[GGA-PBEsol] Zn₂MgSe₃ (I-4m2): electron effective mass = 0.12 electron masses
[GGA-PBEsol] defect chalcopyrite Al₂HgS₄: electron effective mass = 0.25 electron masses
[LAK] wurtzite AlN (P63mc), -2% biaxial strain in the (0001) plane: electron effective mass = 0.33 electron masses
[r²SCAN] zircon-type lutetium phosphate (I4₁/amd): electron effective mass = 0.47 electron masses
[GLLB-SC] rock-salt strontium telluride (Fm-3m), +1.2% biaxial strain in the (110) plane (remark: doubtful): electron effective mass = 0.37 electron masses
[revPBE] cesium hexafluoroniobate (R-3) (remark: doubtful): electron effective mass = 7.07 electron masses
[GGA-PBEsol] Y2InCu3O6 (C2/m): electron effective mass = 0.75 electron masses
[GLLB-SC] pyrite iron disulfide: electron effective mass = 0.44 electron masses
[WC] NiScSb (F-43m), on the lattice of LuNiSb (remark: doubtful: the gap is so narrow that the bands may be inverted): electron effective mass = 0.85 electron masses
[GGA-PBEsol] tetragonal rutile tin dioxide: electron effective mass = 0.18 electron masses; vs measured: electron mass = 0.3 m_e (density-of-states)
[rSCAN] GaBPSb (P3m1): electron effective mass = 0.36 electron masses
[mBJ] MgGeN2 (P3m1): electron effective mass = 0.23 electron masses
[GGA-PBEsol] ordered Mg₀.₇₅Zn₀.₂₅Se (Cm): electron effective mass = 0.16 electron masses
[PBE+D3(BJ)] low quartz (silica), +2% biaxial strain in the (0001) plane, other dimensions held: electron effective mass = 0.51 electron masses; vs measured: SiO2 (amorphous): electron mass = 0.5 m_e (film, tunnelling effective mass, thermally grown thin oxide, Fowler-Nordheim tunnelling)
[LAK] rutile magnesium fluoride, -2% uniaxial strain along [001]: electron effective mass = 0.52 electron masses
[LDA+SOC] lithium selenide (Fm-3m), on the lattice of Li2S: electron effective mass = 0.34 electron masses